DFT results

indium(III) nitride (InN), substitutional Fe on the In site (Fe_In), substitution level 1/18 by PET-OMat-S (machine-learned potential) => substitution energy E_sub 1.22 eV
W3S4Te2 in Cm, no. 8, isolated sheet, 1 ML by r2SCAN+D3(BJ) (remark: doubtful) => electron affinity 3.16 eV
Pt2AuCu2Pd3 in C2/m, no. 12 by r2SCAN-L (remark: doubtful: it includes the strain energy of another functional's geometry) => formation energy referenced to the I4/mmm phases of Pt2AuCu5 and Pt2AuPd5 -3.723 meV/atom
hexagonal Sb2Te in P-3m1, In substituting for Sb (site 2 of 3), 1 in 24 by r²SCAN => average DOS within approximately ±0.4 eV of the Fermi level 0.170 states/eV per atom
monoclinic yttrium niobate, substitutional Bi on the Nb site (Bi_Nb), substitution level 1/4 by r²SCAN => lattice parameter a 7.170 Å, length of lattice vector b 11.02 Å, cell length c 5.145 Å, mean dopant–neighbour distance over the 4 closest atoms 2.024 Å, ΔV_atom/V_atom 1.922 %
BaBePH in P3m1, Ga substituting for Be, 1 in 9 by r²SCAN => lattice parameter a 4.034 Å, cell length c 5.005 Å, mean distance between the dopant and the closest atom 1.681 Å, ΔV_atom/V_atom 1.275 %
Sr2PbO4-type cadmium orthostannate, substitutional Ru on the Sn site (Ru_Sn), substitution level 1/4 by SCAN+rVV10 => total spin moment per cell 2.026 μB, highest spin moment of any atom 1.520 μB
Al5Sb3Te3 in Pmm2, no. 25, neutral Sb vacancy (V_Sb) (site 2 of 2), 44-atom supercell by PBEsol => total spin moment per cell 0.996 μB, highest spin moment of any atom 0.191 μB
LiLa2NbO6 in P21/c by r²SCAN => m_e* 2.13 m0
Ca2SnO4 in Pbam, Bi substituting for Ca, 1 in 8 by PBEsol => theoretical maximum gap around the Fermi energy 2.342 eV, theoretical E_LUMO − E_HOMO 0.000 eV [experimental value: undoped Ca2SnO4 (Pbam): band gap 5.05 eV]
HfZr2S3Se3 in Cm, sheet, 1 layer by r2SCAN+D3(BJ) (remark: doubtful) => E_vac − E_VBM 6.14 eV
TiIrRhIn in I-4m2, Sc substituting for Ti, 1 in 8 by HSE06 => substitution energy E_sub -0.38 eV
Ca5Pd4Ag(110) slab in P4/mmm, no. 123, thickness t = 9.9 Å by SG4 (remark: doubtful: it includes the strain energy of another functional's geometry) => surface energy 0.78 J/m²
Mn2B in Fddd, (010) surface, 7.1 Å film by r2SCAN+rVV10 => theoretical band gap 0.00 eV [experimental value: bulk Mn2B (phase not stated): band gap 0 eV (a metal, no gap)]
Pd5NiGeSi2 in Amm2, no. 38 by MACE-MPA-0 (machine-learned potential) (remark: without LO-TO splitting) => top zone-centre optical mode 365 1/cm
Zr2TiN3 in P-62c by PBEsol => enthalpy of formation -1.54 eV atom⁻¹
CaYO2Cl in C2/m, I substituting for Cl, 1 in 6 by PBEsol => substitution energy E_sub 1.06 eV
Ga15Al9Se12PS11 in P31m, no. 157 by TM => theoretical maximum gap around the Fermi energy 0.495 eV, theoretical E_LUMO − E_HOMO 0.000 eV
Sn4SO2Se3Te2 in Pm, no. 6 by MACE-MPA-0 (machine-learned potential) (remark: doubtful: it includes the strain energy of another functional's geometry) => enthalpy of formation -0.50 eV atom⁻¹
BaZn3Ga(100) slab in I4mm, no. 107, thickness t = 6.7 Å by BEEF-vdW (remark: doubtful) => average DOS within approximately ±0.2 eV of the Fermi level 0.677 states/eV per atom
CaAuBi2(100) slab in P4/nmm, no. 129, thickness t = 11.7 Å by r²SCAN => theoretical band gap 0.00 eV
AuSn2Sb in R-3m, no. 166 by PET-OMat-S (machine-learned potential) => softest optical mode frequency at q = 0 (negative if unstable) 76.61 1/cm
ordered In0.8Ga0.2As0.2Sb0.8 in R3m, no. 160 by PET-OMAD-S (machine-learned potential) => G_VRH 21.48 GPa, polycrystalline Young's modulus (Hill) 55.52 GPa, elastic modulus C11 76.89 GPa, elastic modulus C12 29.72 GPa, elastic modulus C13 25.95 GPa, elastic modulus C33 83.81 GPa
Sc4Pd2AgIn in R-3m, no. 166, neutral Pd vacancy (V_Pd), 32-atom supercell by vdW-DF2 => average DOS within approximately ±0.4 eV of the Fermi level 0.969 states/eV per atom
Mg4GaSn3 in P4/mmm, no. 123, neutral Ga antisite on the Sn site (Ga_Sn) (site 1 of 2), 32-atom cell, chemical potentials of the pure elements by PBEsol => defect formation energy 0.06 eV
Cd2Zn3S5 in C2, (100) surface, 17.6 Å film by HSE06 => theoretical band gap 2.10 eV
Rb2NaMnH6(11-20) slab in P-3m1, no. 164, thickness t = 8.9 Å by HISS => electron affinity 1.65 eV
In4GeS3 in Pmmn, no. 59 by PBEsol => enthalpy of formation -0.32 eV atom⁻¹
Sr6Cd4GeP7 in C2/m, close pair by PET-OMat-S (machine-learned potential) => pair interaction energy E_int (negative values indicate attraction) -0.116 eV
CaPdSeO6(11-20) slab in P312, no. 149, thickness t = 7.5 Å by HSE06 => electron affinity 5.54 eV
PuAl2 in Fd-3m, neutral Al-on-Pu antisite, 24-atom cell by PBEsol+SOC (remark: doubtful: the moment doesn't fit the electron count, so bands are partly filled on this k-mesh) => total spin moment per cell 5.59 μB, highest spin moment of any atom 4.611 μB, maximum absolute site-resolved orbital moment m_orb 2.468 μB
IrCo2NiGa4(10-10) slab in R-3m, no. 166, thickness t = 4.7 Å by r²SCAN => mean distance to the closest neighbouring atom 2.438 Å, film thickness (nucleus to nucleus) 3.499 Å, smallest interatomic separation 2.391 Å